compound & symmetry & functional & remark & ΔE$_{f}$ [eV/atom] & experiment \\
\hline
AsBIn$_{2}$P$_{2}$ & I-4m2 & PET-OMAD-S (machine-learned potential) & - & 0.1 & - \\
Rb$_{3}$W & Fm-3m & PW91 & - & 1.9 & - \\
B$_{8}$Mg$_{3}$Ti & P6/mmm & DFT-LDA & doubtful: it includes the strain energy of another functional's geometry & -0.3 & - \\
rock salt SeSr & - & r2SCAN+D3(BJ) & - & -2.4 & formation enthalpy -385.8 kJ/mol (298 K) \\
CN$_{2}$Ti$_{4}$ & I4/mmm & GGA-PBEsol & doubtful & -1.4 & - \\
ordered Al$_{0.25}$In$_{0.75}$P & P-43m & GGA-PBEsol & - & -0.3 & - \\
ordered Si$_{0.5}$Ge$_{0.5}$O$_{2}$ & I4$_{1}$md & GGA-PBE & doubtful: it includes the strain energy of another functional's geometry & -2.1 & - \\
hexagonal PdTe & - & GGA-PBEsol & - & -0.4 & formation enthalpy -37.7 kJ/mol (kotulskite, 298.15 K) \\
Ru2CuAl & Fm-3m & GGA-PBE & doubtful: it includes the strain energy of another functional's geometry & -0.1 & - \\
VWCS & R3m & GGA-PBE & - & -0.4 & - \\
GeSiV & P4/nmm & PET-OMat-S (machine-learned potential) & - & -0.2 & - \\
LaRhSi$_{3}$ & I4mm & r²SCAN & - & -0.9 & - \\
B2 ClCs & - & PBE+D3 & - & -2.2 & formation enthalpy -443.04 kJ/mol (298 K) \\
C$_{2}$MoSi & P6$_{3}$mc & r²SCAN & - & 0.2 & - \\
AlTi$_{3}$ & P6$_{3}$/mmc & DFT-LDA & - & -0.3 & formation enthalpy -101.2 kJ/mol (from fcc Al and alpha-Ti) \\
TaRuAl2 & I-4m2 & GGA-PBEsol & - & -0.3 & - \\